Formula, Space group, System, Theory, Remark, Result
V-Pd compound V2Pd3, I4/mmm, -, DFT (r2SCAN), -, a 2.692 Å; c-axis lattice parameter 19.42 Å; density ρ 9.939 g/cm^3; nearest-neighbor distance averaged over all atoms 2.662 Å; shortest interatomic distance d_min 2.655 Å
Zr2IrNi3Si4 (zirconium iridium nickel silicide), P-4m2, "Ta_Zr defect, 1 out of 8", vdW-DF-cx, -, D(E) averaged from about 0.4 eV below to about 0.4 eV above E_F 0.400 states/eV per atom
Mg2Cd3Se3Te2, Cm, "neutral V_Te defect (next to 1 Cd and 3 Mg), relative to the pure elements, supercell of 30 atoms", PET-OMat-S+D3(BJ) (machine-learned potential), -, E_f 2.75 eV
Zr3TiTe8 (zirconium titanium telluride), R-3m, -, rev-vdW-DF2, -, D(E) averaged from about 0.4 eV below to about 0.4 eV above E_F 0.402 states/eV per atom
HgS (mercury sulfide), Pmn21, "(100) face, 9.6 Å thin film", DFT-PBEsol, -, absorbed-to-incident intensity ratio I_abs/I_0 at 589 nm (free-standing film) 5.476 %; absorbed-to-incident intensity ratio I_abs/I_0 at 193 nm (free-standing film) 16.59 %
MoSTe, P3m1, "Se substituting for S (site 1 of 3), 1 in 12", r2SCAN+D3(BJ), -, substitution energy 0.31 eV
In4Ga3BP8, P2, "neutral V_In defect (site 2 of 4), relative to the pure elements, supercell of 32 atoms", DFT (r2SCAN), -, E_f 4.13 eV
Th2S2SeH2, R-3m, "sheet, 3-layer stack", HSE06+D3(BJ), doubtful: the result may have an error that comes from the set-up or the analysis, electron effective mass m* 0.60 mₑ
Na-Ca-Ni-In compound NaCaNi4In4, P-1, -, PET-OMat-S (machine-learned potential), -, bulk modulus B_0 58 GPa
MgAuF5 (magnesium gold fluoride), P-1, "Ag_Mg defect, 1 out of 4", hybrid DFT (HSE06), -, calculated largest eigenvalue gap in the neighborhood of the Fermi level 2.913 eV; calculated energy gap between occupied and unoccupied states 2.913 eV; net μ_spin per cell 1 μB; largest local spin magnetic moment μ_spin 0.656 μB
LiGaMn2O6 (lithium gallium manganese oxide), R3, -, GAM, -, largest local spin magnetic moment μ_spin 3.085 μB
La2ScPt3Si4, P-4m2, "neutral Sc-on-Pt antisite (4-fold site), 30-atom cell, from the pure elements", mBEEF, doubtful: it includes the strain energy of another functional's geometry, E_f 1.68 eV
YSiTe3, P-31m, "sheet, 2 layers", r2SCAN+D3(BJ), -, ionization potential 5.92 eV
Cr-Ru compound CrRu2, P63/mmc, "(10-10) face, 7.1 Å thin film", DFT (LDA), -, D(E) averaged from about 0.2 eV below to about 0.2 eV above E_F 1.189 states/eV per atom; spin polarization ratio near the Fermi energy 25.82 %; largest local spin magnetic moment μ_spin 2.017 μB
GaAlAs2 (gallium aluminum arsenide), P1, -, DFT-PBEsol, -, calculated largest eigenvalue gap in the neighborhood of the Fermi level 0.896 eV; calculated energy gap between occupied and unoccupied states 0.896 eV
CaVAs2O8, C2/m, "(100) face, 4.0 Å thin film", DFT-PBEsol, -, ionization potential 5.99 eV
Nd-Cu-In compound NdCu2In, Fm-3m, "(110) face, 4.7 Å thin film", LDA+U, -, workfunction 3.19 eV
Ta5Se2, -, sheet, DFT (r2SCAN), -, a 3.364 Å; thickness between the outermost atoms 8.936 Å
Y3Al4Ge2 (yttrium aluminum germanide), P31m, "As_Ge defect, 1 out of 6", vdW-DF2, doubtful: it includes the strain energy of another functional's geometry, substitution energy -0.29 eV
Li2CrCl4 (lithium chromium chloride), C2/c, "neutral V_Li defect (6-fold site), 28-atom supercell", hybrid DFT (HSE06), not the ground state, calculated energy gap between occupied and unoccupied states 1.756 eV; net μ_spin per cell 15 μB; largest local spin magnetic moment μ_spin 3.615 μB
Ag3Zn6GaB2O12, I222, -, MACE-MPA-0 (machine-learned potential), -, heat of formation -1.51 eV per atom
monoclinic wolframite ScNbO4, -, "Li_Sc defect, 1 out of 8", DFT-PBEsol, -, substitution energy 8.73 eV
Sr3BiS4, I4/mmm, "(100) surface, 15.0 Å film", hybrid DFT (HSE06), -, calculated energy gap 0.00 eV
Mg-Pd-Cu compound Mg4Pd5Cu, P4/mmm, "(101) face, 12.3 Å thin film", optB88-vdW, doubtful: it includes the strain energy of another functional's geometry, surface energy σ 1.68 J m-2